First-principles data

At the PET-OMat-S+D3(BJ) (machine-learned potential) level, PdK2C2 (#164) shows a compression modulus of 37 GPa. At the PBE level, SnSi5C6 (#156) shows a compression modulus of 192 GPa.